Crystal; Space group; Method; Maximum Brillouin figure of merit n⁷p²/(ρv) [10⁻⁹ m² s/kg]; Pressure derivative of the average refractive index (dn/dP) [10⁻³ per GPa]; Maximum stress-optic coefficient [per TPa]; Highest AO figure of merit for longitudinal acoustic waves [10⁻¹⁵ s³/kg]
ThNBr (thorium nitride bromide); P4/nmm; DFT (r2SCAN); 872; 117.86; 130.05; 1045.86
Ba3Sc2O5Cl2; I4/mmm; r²SCAN+rVV10; 135.4; 6.68; 3.99; 6.80
Tl4SrV2O8; C2; r²SCAN+rVV10; 1427.8; 47.07; 91.73; 235.9
ReSi2O3(PO4)3; P-1; r²SCAN+rVV10; 190.2; 11.55; 6.6; 7.70